GGA-PBEsol gives CaMgLa2(110) in P4mm, no. 99 (7.8 Å slab) (remark: doubtful) a density of states within about 0.2 eV of the Fermi energy of 1.313 states/eV per atom. r²SCAN predicts that a neutral Ni-on-Cu antisite (next to 8 Al, 3 Cu and 3 Ni) in CoNi2Cu3Al6 in Cmmm (24-atom cell) has an average outward movement of the atoms coordinating the defect site of -0.018 angstrom and a largest displacement of a host atom of 0.041 angstrom. r²SCAN predicts that Zn substituting for Sn in Ba2Ga3Sn in Pmm2, no. 25 (1 in every 4 substituted) has an energy of substitution of 0.99 eV. HSEsol gives MnRhTe(110) in F-43m, no. 216 (4.3 Å slab) a density of states within about 0.2 eV of the Fermi energy of 0.399 states/eV per atom, a spin polarization near E_F of 75.00 % and a largest atomic spin magnetic moment of 4.260 μB. HSE predicts that a neutral missing Ti atom in Zr3Ti2Pt3 in P63/mcm, no. 193 (supercell size: 32 atoms) has a density of states within about 0.4 eV of the Fermi energy of 0.645 states/eV per atom. rev-vdW-DF2 gives RhSnPb in Ima2, no. 46 a density of states within about 0.4 eV of the Fermi energy of 0.494 states/eV per atom. LDA predicts that Sb substituting for Mo in scheelite-type strontium molybdate in I41/a, no. 88 (1 in every 4 substituted) has a net spin magnetic moment per cell of 1 μB and a largest atomic spin magnetic moment of 0.147 μB. GGA-PBEsol predicts that Ta2Nb3Ni in R-3m, no. 166 has a calculated band gap E_g of 0.00 eV.